Computed values

Compound  Space group  System  Method  Remark  Result
niobium nickel germanide (Nb2NiGe2)  C2/m, monoclinic  -  DFT-PBEsol  -  lowest zone-centre optic mode frequency (negative when imaginary) 101.6 cm^-1
CaMg5Cu2  Immm  (010) surface, 4.1 Å film  DFT-HSE06  doubtful  near-Fermi-level density of states (DOS, window half-width ≈ 0.2 eV) 0.672 states/eV per atom
intermetallic Y7Rh3  P63mc, hexagonal  neutral point defect V_Y (site 2 of 3), 40-site supercell  DFT-r2SCAN  -  near-Fermi-level density of states (DOS, window half-width ≈ 0.4 eV) 0.919 states/eV per atom
intermetallic La3Pd2Ni7  C2/m, monoclinic  point defect Co_Pd, 1/6 substitution  r²SCAN+rVV10  -  near-Fermi-level density of states (DOS, window half-width ≈ 0.4 eV) 0.725 states/eV per atom; spin polarisation near the Fermi level -12.22 %; net μ_spin per cell 2.808 Bohr magnetons; highest spin moment of any atom 1.848 Bohr magnetons
titanium carbide (Ti2C)  Fd-3m, cubic  -  DFT-PBEsol  -  near-Fermi-level density of states (DOS, window half-width ≈ 0.4 eV) 0.525 states/eV per atom
intermetallic TiMnRhCo  F-43m, cubic  -  WC  -  near-Fermi-level density of states (DOS, window half-width ≈ 0.2 eV) 0.442 states/eV per atom; average Fermi velocity 3.015 10⁵ m/s; spin polarisation near the Fermi level 20.94 %; highest spin moment of any atom 3.306 Bohr magnetons
(100) intermetallic LaIr2In2 surface  I4/mmm, tetragonal  film 4.3 angstroms in thickness  BEEF-vdW  -  near-Fermi-level density of states (DOS, window half-width ≈ 0.2 eV) 0.547 states/eV per atom
cesium praseodymium zinc telluride (CsPrZnTe3)  Cmcm, orthorhombic  point defect S_Te (6-fold site), 16.7% S doping  DFT-PBEsol  -  a-axis lattice constant 4.375 Å; unit-cell edge length b 16.40 Å; c 11.42 Å; ⟨d⟩ from the doped site to its 2 NNs 2.556 Å; ΔV_atom/V_atom -6.417 %
VSiO3  -  (001)-oriented film, thickness ≈ 10 Å, indices referred to the ordered cell  DFT-PBEsol  not the ground state  a-axis lattice constant 6.489 Å; unit-cell edge length b 6.489 Å; mean nearest-neighbour distance 1.716 Å; distance between the outermost atomic planes 8.273 Å
SrAgSi  P63/mmc  -  r²SCAN+rVV10+SOC  -  near-Fermi-level density of states (DOS, window half-width ≈ 0.4 eV) 0.689 states/eV per atom
Zr5Ge2Sb  Fmmm, orthorhombic  neutral point defect Zr_i, 32-atom cell, μi = μi(pure element)  PET-MAD-S 1.6 (machine-learned potential)  -  defect formation enthalpy ΔHf 4.2 eV
intermetallic TiMnCoSn  F-43m, cubic  neutral point defect Mn_Co, 32-site supercell  DFT (LDA)  doubtful: the moment doesn't fit the electron count, so bands are partly filled on this k-mesh  net μ_spin per cell 1.76 Bohr magnetons; highest spin moment of any atom 1.353 Bohr magnetons